DFT results

Q: What does spin-polarised G0W0@r2SCAN+U (with r2SCAN+U's spin-orbit coupling added) give for indium vanadium oxide (In3VO6) (space group R-3) (start: r²SCAN+U)?
A: The margin from the conduction edge up to the lowest empty d level by G0W0 from r2SCAN+U with spin-orbit coupling is 1.34 eV.